Calculated properties

[DFT-r2SCAN] rhombohedral Al5AsN2P2 [No. 160]: ΔEf = -0.69 eV per atom